First-principles data

ωB97X-D3(BJ) gives gaseous Mg(OH)(dmap)⁺ (doublet, rearranged, cation of: (1-dimethylamino-2-propoxo)(hydroxo)magnesium) a shortest Mg-O distance of 1.740 Å and a Mg-N distance of 4.611 Å.